First-principles data

r²SCAN shifted to the HSE06 gap gives Ba2Ag2ZnO2Se2 in I4/mmm, no. 139 a computed offset of the absorption onset above the band gap of 0.06 eV, a photon energy at which the direct absorption coefficient reaches 10 μm⁻¹ of 3.40 eV, an absorption coefficient at 589 nm from direct transitions of 2.4 per μm and an ideal solar cell efficiency for a 0.5 μm thick absorber with direct absorption only of 28.2 %.
r²SCAN+rVV10 shifted to the HSE06 gap predicts that BiUSe4 in C2/m, no. 12 has a computed offset of the absorption onset above the band gap of 0.15 eV, a photon energy at which the direct absorption coefficient reaches 10 μm⁻¹ of 2.43 eV, an absorption coefficient at 589 nm from direct transitions of 5.6 per μm and an ideal solar cell efficiency for a 0.5 μm thick absorber with direct absorption only of 24.1 %.
r²SCAN shifted to the HSE06 gap gives RhS2 in Pnma a computed offset of the absorption onset above the band gap of 0.45 eV, a photon energy at which the direct absorption coefficient reaches 10 μm⁻¹ of 1.75 eV, an absorption coefficient at 589 nm from direct transitions of 27 per μm and an ideal solar cell efficiency for a 0.5 μm thick absorber with direct absorption only of 20.0 %.
r²SCAN shifted to the HSE06 gap gives YS2 in P2_1/c, no. 14 a computed offset of the absorption onset above the band gap of 1.62 eV, a photon energy at which the direct absorption coefficient reaches 10 μm⁻¹ of 2.81 eV, an absorption coefficient at 589 nm from direct transitions of 0.030 per μm and an ideal solar cell efficiency for a 0.5 μm thick absorber with direct absorption only of 3.7 %.
r²SCAN shifted to the HSE06 gap predicts that Ag2PdGaF6 in P-1, no. 2 has a computed offset of the absorption onset above the band gap of 0.30 eV, a photon energy at which the direct absorption coefficient reaches 10 μm⁻¹ of 3.18 eV, an absorption coefficient at 589 nm from direct transitions of 0.00 per μm and an ideal solar cell efficiency for a 0.5 μm thick absorber with direct absorption only of 10.9 %.
r²SCAN shifted to the HSE06 gap predicts that Rb3CePu2O9 in Cm, no. 8 has a computed offset of the absorption onset above the band gap of 0.01 eV, a photon energy at which the direct absorption coefficient reaches 10 μm⁻¹ of 2.29 eV, an absorption coefficient at 589 nm from direct transitions of 0.00 per μm and an ideal solar cell efficiency for a 0.5 μm thick absorber with direct absorption only of 17.0 %.
r²SCAN+rVV10 shifted to the HSE06 gap gives Rb3KAu2As2 in Pm, no. 6 a computed offset of the absorption onset above the band gap of 0.46 eV, a photon energy at which the direct absorption coefficient reaches 10 μm⁻¹ of 2.40 eV, an absorption coefficient at 589 nm from direct transitions of 1.3 per μm and an ideal solar cell efficiency for a 0.5 μm thick absorber with direct absorption only of 20.2 %.
r²SCAN shifted to the HSE06 gap predicts that RuIrF6 in R-3 has a computed offset of the absorption onset above the band gap of 0.04 eV, a photon energy at which the direct absorption coefficient reaches 10 μm⁻¹ of 2.51 eV, an absorption coefficient at 589 nm from direct transitions of 0.00 per μm and an ideal solar cell efficiency for a 0.5 μm thick absorber with direct absorption only of 12.2 %.
r²SCAN+rVV10 shifted to the HSE06 gap predicts that CsHoCdTe3 in Cmcm (remark: 4f levels left out) has a computed offset of the absorption onset above the band gap of 0.15 eV, a photon energy at which the direct absorption coefficient reaches 10 μm⁻¹ of 2.96 eV, an absorption coefficient at 589 nm from direct transitions of 0.00 per μm and an ideal solar cell efficiency for a 0.5 μm thick absorber with direct absorption only of 13.6 %.
r²SCAN shifted to the HSE06 gap gives Na2InPuF8 in Pmmm, no. 47 a computed offset of the absorption onset above the band gap of 2.45 eV, a photon energy at which the direct absorption coefficient reaches 10 μm⁻¹ of 5.56 eV, an absorption coefficient at 589 nm from direct transitions of 0.00 per μm and an ideal solar cell efficiency for a 0.5 μm thick absorber with direct absorption only of 3.6 %.
r²SCAN shifted to the HSE06 gap predicts that Ag7AlF12 in P-1 has a computed offset of the absorption onset above the band gap of 0.00 eV, a photon energy at which the direct absorption coefficient reaches 10 μm⁻¹ of 1.21 eV, an absorption coefficient at 589 nm from direct transitions of 23 per μm and an ideal solar cell efficiency for a 0.5 μm thick absorber with direct absorption only of 33.3 %.
r²SCAN shifted to the HSE06 gap predicts that TlNiPaS3 in Cmcm, no. 63 has a computed offset of the absorption onset above the band gap of 0.16 eV, a photon energy at which the direct absorption coefficient reaches 10 μm⁻¹ of 1.77 eV, an absorption coefficient at 589 nm from direct transitions of 22 per μm and an ideal solar cell efficiency for a 0.5 μm thick absorber with direct absorption only of 27.3 %.